First-principles data

Formula & Case & Functional & Remark & Hafnium 4f7/2 ionisation energy referred to the adsorbate-free surface's vacuum level after calibration against a single measured line [eV] \\
\hline
hydroxylated ($\bar{1}$11) surface of monoclinic HfO$_{2}$ with 2.3 terminal and 2.3 bridging OH groups per nm² & surface Hf atom (bonded to 7 O, and to F of the adsorbate; 1.9 Å below the adsorbate-free surface's top heavy atom) beside reacted ClF3 (split into ClF2 (on Hf) and F (on Hf)), adsorbed at an areal density of 0.76/nm² & HSE06 ΔSCF on r2SCAN+rVV10 geometries & its lab check passed, but had no case like this; its calibration, in a metal, may not carry over; other products may be lower; less sure for a transition metal in a compound & 21.97 \\